Simulation summary

DFT (PBEsol) run on Nb2WCN2 [P3m1], neutral O interstitial, 24-atom cell finished: maximum host-atom displacement Δr_max = 0.680 Å
PET-MAD-S 1.6+D3(BJ) (machine-learned potential) run on monoclinic Ga3AlN2P2 [Cm], (0 1 0) surface plane, 7.0 Å thick film finished: surface energy = 1.10 J m-2